## Co1 Mo3 Zr2 (space group R-3m)
DFT (r2SCAN) results
intraband plasma frequency: 3.31 eV
square root of the mean-square Fermi velocity: 2.98 ×10⁵ m/s
electrical resistivity times electron MFP: 14.5 ×10⁻¹⁶ Ω m²
minimum plasma energy ħω_p: 2.24 eV
ħω_p (max): 3.73 eV
ρλ along the most favorable axis: 11.7 ×10⁻¹⁶ Ω m²

## Y5 Zn4 Zr1 (space group P4/mmm)
DFT (r2SCAN) results
intraband plasma frequency: 2.63 eV
square root of the mean-square Fermi velocity: 2.59 ×10⁵ m/s
electrical resistivity times electron MFP: 20.3 ×10⁻¹⁶ Ω m²
minimum plasma energy ħω_p: 1.97 eV
ħω_p (max): 2.90 eV
ρλ along the most favorable axis: 17.5 ×10⁻¹⁶ Ω m²